DFT results

compound; space group; case; theory; remark; isotropic ²⁷Al HFCC [MHz]; ²⁷Al anisotropic hyperfine constant b (A∥ = a + 2b) [MHz]
wurtzite AlN; -; Re(Al) defect, charge -1, spin 5/2, about C3v symmetry, nucleus: Al with 4 N at 1.85 to 1.90 Å, 3.02 Å from the atom with the most spin, mean of 9 alike; hybrid DFT (HSE06); the isotropic part lacks core polarization; 3.13; -0.42
alpha-Al2O3; R-3c; interstitial Rh, charge +2, spin 1/2, about Ci symmetry, nucleus: Al with 6 O at 1.80 to 2.10 Å, 2.86 Å from the atom with the most spin, mean of 2 alike; DD-PBE0 on HSE06 geometries; the isotropic part lacks core polarization; -3.05; 0.67
monoclinic ZrO2; -; Al(Zr)-N(O) associate, charge +3, spin 1/2, on the O site with 3 Zr at a mean 2.09 Å, about C1 symmetry, nucleus: Al with 4 O at 1.81 to 1.89 Å and 1 N at 1.92 Å, part of the defect, 1.92 Å from the atom with the most spin; DD-PBE0 on HSE06 geometries; the isotropic part lacks core polarization; 19.0; 3.99